First-principles data

A neutral O interstitial in SnGeO4 [Cmmm] (24-atom cell) was studied in HSE06, where its theoretical maximum bandgap in the neighbourhood of the Fermi energy equals 2.647 eV and its theoretical highest occupied to lowest unoccupied eigenvalue gap equals 2.647 eV.